Calculated properties

| Crystal | Symmetry | Case | Functional | Remark | Result |
|---|---|---|---|---|---|
| α-cristobalite SiO2(101) with 4.9 single Si-OH groups per nm² | - | reaction O-AlMe2* + H → O-AlMe(CH2)* + H2 (hydrogen abstraction by a radical; following O-H* + AlMe3 → O-AlMe2* + CH4; the grafted Al is bonded to one O and one OH of the surface), 1.63 nm² cell | transition-state theory on RPBE//r2SCAN+rVV10 | not checked against measurements | log10(rate/s⁻¹) per free site from the gas at 1 Torr, 100 °C 3.1; log10(rate/s⁻¹) per free site from the gas at 1 Torr, 200 °C 3.6; log10(rate/s⁻¹) per free site from the gas at 1 Torr, 300 °C 3.9; log10(rate/s⁻¹) per free site from the gas at 1 Torr, 400 °C 4.1 |
| the gas-phase dissociative ionization e⁻ + MoCl3(NCMe) → MoCl3 + MeCN⁺ + 2 e⁻ | - | NCMe: acetonitrile | ωB97M-V//ωB97X-D3(BJ) | not checked against measurements | thermodynamic energy threshold E_thr at 0 K 12.63 eV |
| RuCl2(CO)2 adsorbed on Ru(0001) precovered with 5.9 Cl per nm² | - | 1.02 nm² cell | r2SCAN+rVV10//rev-vdW-DF2 | the same calculation in rev-vdW-DF2 missed its lab check on clean surfaces | energy of formation from Ru(s), CH4(g), H2O(g), HCl(g) and H2(g) 2.45 eV; weakening of adsorption relative to the clean surface (positive if weaker) 2.64 eV |
| Au atom dissolved interstitially in amorphous Ni50Zr50 | - | relaxed from the largest voids, mean over sites | r2SCAN | a learned potential made the glass | net atomic charge of Au from Bader analysis, saddle point of the easiest hop -1.47 e; Bader atomic volume of Au at the saddle point of the lowest-barrier jump 24.2 Å3; magnetic moment of Au at the saddle point of the lowest-barrier hop 0.0 Bohr magnetons; nearest-neighbour distance of Au at the saddle point of the lowest-barrier hop 2.57 Å |
| Si3N4 | P63/m | β-Si3N4-type structure, in uniaxial strain normal to (0001), lateral lattice held | PBEsol | - | tensile stress (true) at 36% extension 56.8 GPa |
| cubic Y2O3 | Ia-3 | Ir_Y center, on the 8a site with 6 O neighbours at a mean 2.28 Å | HSE06 | spin-orbit coupling matters here, and is left out; less sure for a partly filled d or f shell; the host's gap may be too narrow | transition level ε(3+/2+) measured from the VBM 0.81 eV; transition level ε(3+/2+) measured down from the CBM 4.84 eV; transition level ε(2+/+) measured from the VBM 1.64 eV; transition level ε(2+/+) measured down from the CBM 4.02 eV; transition level ε(+/0) measured from the VBM 2.58 eV; transition level ε(+/0) measured down from the CBM 3.08 eV |
| 3C-SiC | F-43m | Cd on Si's site, charge -2 | r2SCAN | - | distance of the cadmium atom from its nominal lattice position 0.00 Å |
| H-covered Si(001)-2×1, strained by −1.5% in its plane | - | neutral Sn atom on Si's site, 2.29 nm² cell | HSE06-D3(BJ)//r2SCAN+rVV10 | its k-points omit Γ, so the gap may be too wide | computed gap of the thin slab with its surface states (with Sn in the fourth atomic layer (between the dimer rows)) 1.70 eV; highest occupied level of the slab (with Sn in the fourth atomic layer (between the dimer rows), relative to vacuum) -5.21 eV; lowest unoccupied level of the slab (with Sn in the fourth atomic layer (between the dimer rows), relative to vacuum) -3.51 eV; computed gap of the thin slab with its surface states (with Sn in the fourth atomic layer (under a dimer row)) 1.70 eV; highest occupied level of the slab (with Sn in the fourth atomic layer (under a dimer row), relative to vacuum) -5.22 eV; lowest unoccupied level of the slab (with Sn in the fourth atomic layer (under a dimer row), relative to vacuum) -3.52 eV |